First-principles data

formula; symmetry; system; method; remark; result; measured
ZnNiP; P4/nmm, No. 129; -; PET-OMat-S (machine-learned potential); -; formation energy -0.32 eV/atom; -
InAuO2; P6_3/mmc, No. 194; -; HSE06; -; calculated smallest direct gap 2.495 eV; -
ordered In0.25Ga0.75Te0.25Se0.5S0.25; Cm, No. 8; -; rVV10; -; electron effective mass 0.11 m_e; -
ordered IrAsTe0.25Se0.75; R3, No. 146; -; PBEsol; -; static dielectric constant 22.9; -
Ba2HfFeO6; Fm-3m, No. 225; -; HSE06; -; calculated band gap 0.00 eV; -
Cd2Sn2ZnSe5; R3m, No. 160; -; revTPSS; doubtful: it includes the strain energy of another functional's geometry; formation energy -0.40 eV/atom; -
ordered CaCuAs0.5Sb0.5; Amm2, No. 38; -; r2SCAN+SOC; -; volume 21.6 Å³/atom; -
ScPd4AlGa2; P4/mmm; -; r2SCAN; -; density of states within about 0.2 eV of the Fermi level 0.406 states/eV per atom; -
GaSn2; C2/m; -; r2SCAN; -; mean distance from the Ga site to its 12 nearest neighbours 3.198 Å; -
fluorite-type strontium dichloride; Fm-3m, No. 225; -2.4% uniaxial strain along [110], other dimensions held; rVV10; -; "energy relative to the unstrained cell 3.023 meV/atom; uniaxial stress, positive in tension -1.446 GPa"; -
PtCu2Al; P4/mmm, No. 123; -; HSE06; -; calculated band gap 0.00 eV; -
AgNi2VS4; P-42m, No. 111; +2.4% uniaxial strain along [110]; r2SCAN; without LO-TO splitting; highest zone-center phonon 443 cm-1; -
NbCo2Pt; Fm-3m; -; PBEsol; -; magnetic moment 0.17 μB/atom; -
RbCdYBr3Cl3; P1; -; PBEsol; -; electron effective mass 0.61 m_e; -
KGaF4 (potassium tetrafluorogallate); P4/mmm, No. 123; -; HSE06; doubtful: two programs disagree under PBEsol; "mean distance to the nearest neighbour 2.060 Å; lattice constant a 3.819 Å; lattice constant c 6.324 Å"; -
ordered Ti2Mo0.5W0.5Al3; C2/m, No. 12; -; PBEsol; -; bulk modulus 142 GPa; -
anticotunnite lithium sulphide; -; -; HSE06; -; calculated band gap 4.94 eV; -
BaSbAsBi; Cm, No. 8; -; r2SCAN; -; formation energy -0.62 eV/atom; -
Li2BeSiTe4; I-4, No. 82; at 4 GPa; r2SCAN; -; "lowest optical phonon at the zone centre (negative if imaginary) 51.48 cm⁻¹; mean electronic relative permittivity 6.613; long-wavelength refractive index (mean over directions) 2.572; birefringence (extraordinary less ordinary index) 0.057"; -
α-AuO2F6; -; at 4 GPa; HSE06+D3(BJ); without LO-TO splitting; highest zone-center phonon 2020 cm-1; -
In3Al3N2As4; P3m1; -; MACE-MPA-0 (machine-learned potential); -; "elastic constant C44 25.55 GPa; Poisson's ratio (Hill average) 0.335; Vickers hardness (empirical estimate) 4.250 GPa; longitudinal speed of sound in a polycrystal 4.862 km/s; transverse speed of sound in a polycrystal 2.423 km/s; elastic Debye temperature 290.0 K"; -
AlNbO4 (aluminium niobate); I-4m2, No. 119; -2% biaxial strain in the (001) plane; r2SCAN; -; "lattice constant a 3.727 Å; lattice constant c 9.690 Å; density 4.537 g/cm³; mean distance to the nearest neighbour 1.916 Å; shortest distance from Al to its first shell of neighbours 1.907 Å; longest distance from Al to its first shell of neighbours 1.923 Å"; -
gamma′-gallium(II) selenide; R-3m, No. 166; at 1 GPa; HSE06+D3; -; "lattice constant a 3.748 Å; lattice constant c 23.82 Å; density 5.111 g/cm³; mean distance to the nearest neighbour 2.441 Å; shortest distance from Ga to its first shell of neighbours 2.432 Å; longest distance from Ga to its first shell of neighbours 2.451 Å"; GaSe (phase not stated) at ambient pressure: density = 5.03 g/cm³ (298 K)
BaSr2Cu3O6; C2/m, No. 12; -; r2SCAN; -; "density 5.990 g/cm³; mean distance to the nearest neighbour 2.122 Å; lattice constant a 9.101 Å; lattice constant b 5.558 Å; lattice constant c 6.592 Å; β of the conventional cell 95.01 °"; -